Computed values

F₆RbSb(112̄0) [R3̄], terminated by F over F and F, from the bulk band edges; HSE06; ionization energy: 11.5 eV
Ba3Sn2 [P43212], Sb on Sn's site; HSE06 (remark: further charges may be stable); transition level above valence band (+1/0): 0.73 eV; transition level below conduction band (+1/0): 0.02 eV